{"formula": "Ru2CuZn", "sg": "P4mm", "xc": "DFT-r2SCAN", "avg. Bader charge (Ru) [e]": -0.08, "avg. Bader charge (Cu) [e]": -0.06, "avg. Bader charge (Zn) [e]": 0.22}
{"formula": "SrCuGaAl", "sg": "R3m", "xc": "DFT-r2SCAN", "avg. Bader charge (Sr) [e]": 1.34, "avg. Bader charge (Cu) [e]": -1.35, "avg. Bader charge (Ga) [e]": -0.91, "avg. Bader charge (Al) [e]": 0.92}